Calculated properties

crystal	symmetry	system	functional	strain normal to the (0001) plane [%]
ordered CdS0.75Se0.25	R3m, #160	(0001) biaxial strain, ε = -1%	DFT (PBE)	0.836